HSE06 gives YBi2Cu3O3Se3 (space group Pmmn) a calculated Eg (direct) of 1.85 eV and a calculated Eg^SOC of 1.35 eV.
r²SCAN+rVV10 predicts that Rb2SrB3CN2 (space group C2) has a formation energy per atom of -0.7 eV/atom.
r2SCAN predicts that Sc3RhO6 (space group R-3) has a bulk modulus of 194 GPa.
r2SCAN gives GdPaZr6O16 (space group P1) a volume of 12 Å3/atom.